Simulation summary

We ran DFT-HSE06 on Fe₃Pd₄ (#12) and found that its heat of formation is -0.3 eV/atom. We ran DFT-r2SCAN on CsHg₂P (#141) and found that its heat of formation is 0.1 eV/atom.